{"formula": "pristine α-Al2O3(0001)", "case": "C atom (in C9H24HfN3; bonded to 3 H and C; 3.2 Å above the adsorbate-free surface's top heavy atom; one of 2 alike) of the adsorbed product of the step Hf(NEtMe)4 → Hf(NEtMe)3* + NEtMe*, adsorbate coverage of 0.73 per nm²", "xc": "PBEsol ΔSCF on r²SCAN+rVV10 geometries", "remark": "its lab check passed, but had no case like this; the product may have lower forms", "carbon 1s ionisation energy referred to the adsorbate-free surface's vacuum level after calibration against a single measured line [eV]": 289.72}
{"formula": "gas-phase EI fragmentation pathway MoCl(CO) + e⁻ → Mo(CO) + Cl⁺ + 2e⁻", "xc": "PBE0-D3(BJ)//ωB97X-D3(BJ)", "remark": "not checked against measurements", "thermochemical reaction threshold ΔE(0 K) [eV]": 17.72}
{"formula": "W(110) (clean surface)", "case": "surface W atom (bonded to 10 W, and to C and Al of the adsorbate; 0.1 Å above the adsorbate-free surface's top heavy atom) beside reacted AlMe2Cl (split into C2H6Al (on W) and Cl (on W)), adsorbate coverage of 0.88 per nm²", "xc": "PBEsol ΔSCF on r²SCAN+rVV10 geometries", "remark": "its lab check passed, but had no case like this; other products may be lower", "W 4f7/2 XPS peak position on a Fermi-referenced binding-energy scale calibrated with one measured line [eV]": 31.27, "W 4f7/2 core-level shift with respect to the substrate line [eV]": -0.12}
{"formula": "a free-standing (001) film of 6 cation layers cut from polar orthorhombic (Pca21) Hf0.5Zr0.5O2", "case": "polar axis c, Hf and Zr in alternate planes, with 2 × (OH⁻ added on the positive face and H⁺ added on the negative face) per 26 Å² cell, faces named by its polarization as cut", "xc": "r²SCAN+rVV10", "remark": "not checked against measurements; the film left that phase as it relaxed, and what it became depends on the search", "relative change in interlayer spacing from the bulk value for cation layers 1 and 2 (layer 1 at the positive face of the polarisation) [%]": 4.0, "relative change in interlayer spacing from the bulk value for cation layers 2 and 3 (layer 1 at the positive face of the polarisation) [%]": 3.0, "relative change in interlayer spacing from the bulk value for cation layers 3 and 4 (layer 1 at the positive face of the polarisation) [%]": 3.5, "relative change in interlayer spacing from the bulk value for cation layers 4 and 5 (layer 1 at the positive face of the polarisation) [%]": 3.0, "relative change in interlayer spacing from the bulk value for cation layers 5 and 6 (layer 1 at the positive face of the polarisation) [%]": 4.0}
{"formula": "(111) MgO/CaO superlattice in the rock-salt structure", "case": "layers 1 and 1 cation planes thick, unstressed R-3m cell, pseudo-cubic axes ordered a ≤ b ≤ c, one domain at 0 K, strain held fixed", "xc": "r²SCAN+rVV10 with PBEsol's Born charges and ε∞", "remark": "not checked against measurements; r2SCAN+rVV10 misses the rise in permittivity seen in real (Be,Mg)O films", "out-of-plane dielectric constant between fields of ±1 MV/cm": 12.5, "change in cross-plane polarization from 0 to 1 MV/cm [μC cm⁻²]": 1.02, "capacitive energy density with an electric field of 1 MV/cm across the layers [J/cm³]": 0.51}
{"formula": "V_In near the interface of an amorphous Al2O3 layer on bixbyite In2O3(001)", "case": "3.7 Å deep in bixbyite-phase In2O3, relative to interface 1", "xc": "r²SCAN", "remark": "one site in one model; shallow levels aren't counted", "net charge of the most stable defect state at EF − EV = 0 in bixbyite In2O3 [e]": 0.00, "thermodynamically stable charge state q at EF = Ec of bixbyite In2O3 [e]": -3}
{"formula": "monoclinic HfO2", "sg": "P21/c", "case": "Ir on Hf's site, in its lowest form at each charge", "xc": "HSE06", "remark": "the spin is unsure; not checked against measurements", "(+1/0) CTL above the VBM [eV]": 1.64, "rate of change with pressure of ET − EV for the (+1/0) level [meV/GPa]": 24, "pressure coefficient of the (+1/0) transition level relative to the conduction band, as depth below the CBM [meV/GPa]": -23}
{"formula": "process e⁻ + HN3 → N2H⁻ + N (DEA, gas phase, product anion as loosely associated fragments)", "case": "parent molecule: hydrazoic acid", "xc": "r²SCAN-D4//ωB97X-D3(BJ)", "remark": "not checked against measurements", "thermochemical reaction threshold ΔE(0 K) [eV]": 3.77}
{"formula": "Pca2₁ Hf0.5Zr0.5O2 with 12.5% Gd on cation sites, compensated by vacancies on 3.12% of O sites", "case": "(111)-oriented film at 0% biaxial strain, single Hf14Zr14Gd4O62 special quasirandom structure", "xc": "r²SCAN+rVV10", "average QTAIM atomic charge of Gd [e]": 2.21, "average QTAIM atomic charge of Hf [e]": 2.72, "average QTAIM atomic charge of Zr [e]": 2.68, "average QTAIM atomic charge of O [e]": -1.36}
{"formula": "an adlayer of CH on Si-terminated IrSi(011) (axes b < a < c)", "case": "1.57 nm² cell", "xc": "optB88-vdW//rev-vdW-DF2", "remark": "not checked against measurements; the surface itself rearranges; lies above a mixture of thinner and denser layers in rev-vdW-DF2", "E_form per adsorbate (mean, 2.5 nm⁻², reference states CH4(g), H2(g)) [eV]": 1.77, "E_form per adsorbate (mean, 5.1 nm⁻², reference states CH4(g), H2(g)) [eV]": 1.78}
{"formula": "Pd2Nb", "sg": "Immm", "case": "(110)-oriented single crystal, current in the (110) plane at 90° to [1-10], completely diffuse boundary scattering at the surfaces", "xc": "r²SCAN + a Boltzmann size-effect model", "remark": "not checked against measurements; its bulk resistivity comes from a calculation that missed its lab check", "film resistivity ρ at t = 5 nm, T = 295 K [μΩ-cm]": 35.9, "film resistivity ρ at t = 10 nm, T = 295 K [μΩ-cm]": 28.2, "film resistivity ρ at t = 20 nm, T = 295 K [μΩ-cm]": 24.3}
{"formula": "GaAs", "sg": "F-43m", "case": "struck As lattice atom, PKA coordinated by 4 Ga, 144-atom supercell, 0 K, recoil direction [0.32 -0.48 1], 26° from the direction to a bonded neighbor, impact parameter 1.1 Å with the Ga atom 2.2 Å ahead, single trajectory, PKA energy 17.2 eV", "xc": "r²SCAN molecular dynamics", "t(E_pot,max) [fs]": 197.4, "PKA displacement at the potential energy maximum [Å]": 2.49, "minimum As–As pair separation r_min attained in the simulation box [Å]": 2.26, "As–Ga distance of closest approach in the simulation cell [Å]": 1.75, "minimum Ga–Ga pair separation r_min attained in the simulation box [Å]": 2.36}
{"formula": "the reaction cyclo[CH2CH2CHCHCH]* → CpH* + H* on Mo/N-terminated β-Mo2N(001)", "xc": "RPBE//rev-vdW-DF2", "barrier height from the adsorbed reactant to the transition state [eV]": 0.39}
{"formula": "N_O in a-InGaZnO4", "case": "O site originally coordinated by Ga (1.91 Å) and three In (2.14, 2.26, 2.33 Å), EF at the CBM, referenced to ½N2 and ½O2", "xc": "DD-PBE0", "remark": "a learned potential made the glass; not checked against measurements, and a related check on crystals missed; one site in one model", "charged-state formation energy (q = +1) [eV]": 6.77, "charged-state formation energy (q = -1) [eV]": 3.64}
{"formula": "cyclo[C(CHCH)CHCHCHCH]* + O* → cyclo[C(CHC)CHCHCHCH]* + OH* on Ni(111)", "xc": "r²SCAN+rVV10//rev-vdW-DF2", "remark": "the same calculation in rev-vdW-DF2 missed its lab check", "activation energy relative to the separately adsorbed reactants [eV]": 1.31}
{"formula": "gas-phase dissociative ionization e⁻ + GaMe(OMe)2 → GaMe(OMe)⁺ + OCH3 + 2 e⁻", "xc": "CCSD(T)//ωB97X-D3(BJ)", "remark": "not checked against measurements", "thermochemical reaction threshold ΔE(0 K) [eV]": 10.60}